First-principles data

* NiCu3 (C2/m), neutral Cu vacancy (site 3 of 3), 32-atom cell, Cu-rich: GGA-PBEsol (remark: doubtful: it relaxed to a cell whose proportions differ from the given one's by over 8%) energy of formation 1.54 eV
* Ti$_4$CuSi$_4$ (C2/m), neutral point defect $\mathrm{V_{Si}}$ (9-fold site), 27-atom cell, from the pure elements: HSE (remark: doubtful: it includes the strain energy of another functional's geometry) energy of formation 3.23 eV
* Au8Ag3In2 (Cmmm), neutral H interstitial, 26-atom cell, from the pure elements: BEEF-vdW (remark: doubtful: it includes the strain energy of another functional's geometry) energy of formation 1.00 eV
* TaMo (P4/nmm), neutral O interstitial, 32-atom cell, Ta-rich: GGA-PBEsol energy of formation -1.67 eV
* Ba$_2$MgCu$_3$As$_4$ (P$\bar{4}$m2), neutral point defect $\mathrm{C_{i}}$, 30-atom cell, from the pure elements: HSE (remark: doubtful: it includes the strain energy of another functional's geometry) energy of formation 4.37 eV
* Y$_6$Ge$_2$BiTe$_3$ (C2/m), neutral point defect $\mathrm{Bi_{Te}}$ (site 1 of 2), 36-atom cell, from the pure elements: r2SCAN+SOC (remark: doubtful: it includes the strain energy of another functional's geometry) energy of formation 1.18 eV
* Sc2MoCr (P4mm), neutral Mo vacancy, 32-atom cell, from the pure elements: BEEF-vdW (remark: doubtful: it includes the strain energy of another functional's geometry) energy of formation 2.68 eV
* Rh$_4$Zn$_2$SnSi (P4/mmm), neutral point defect $\mathrm{C_{i}}$, 32-atom cell, from the pure elements: r²SCAN energy of formation 2.29 eV
* Cd$_4$OF$_6$ (P4$_2$/nmc), neutral point defect $\mathrm{Cd_{i}}$, 44-atom cell, from the pure elements: MS-B86bl (remark: doubtful: it includes the strain energy of another functional's geometry) energy of formation 2.85 eV
* PbBPO$_5$ (P3$_1$21), neutral point defect $\mathrm{O_{i}}$, 24-atom cell, from the pure elements: r2SCAN+rVV10 energy of formation 1.51 eV
* CuTiZrS$_4$ (Imma), neutral point defect $\mathrm{V_{Ti}}$, 28-atom cell, from the pure elements: HSE (remark: doubtful: it includes the strain energy of another functional's geometry) energy of formation 3.55 eV
* Nb$_{12}$Al$_3$Sn (Pmmm), neutral point defect $\mathrm{V_{Nb}}$ (site 5 of 5), 32-atom cell, from the pure elements: r²SCAN energy of formation 2.29 eV
* KCuTe (P$\bar{6}$m2), neutral point defect $\mathrm{V_{K}}$, 24-atom cell, from the pure elements: r²SCAN (remark: doubtful) energy of formation 2.02 eV
* LuPb2SbO6 (C2/m), neutral O interstitial, 30-atom cell, from the pure elements: r²SCAN (remark: doubtful: the cell's symmetry or starting geometry may have kept it from a lower structure) energy of formation 2.90 eV
* NbW$_6$Mo (P4/mmm), neutral point defect $\mathrm{V_{W}}$ (site 3 of 3), 32-atom cell, from the pure elements: GGA-PBEsol energy of formation 3.69 eV
* AuSn$_5$Sb$_4$ (I4/mmm), neutral point defect $\mathrm{Sn_{i}}$, 30-atom cell, from the pure elements: r²SCAN (remark: doubtful: a reported test of magnetic order or of stability may not show what is said of it) energy of formation 0.44 eV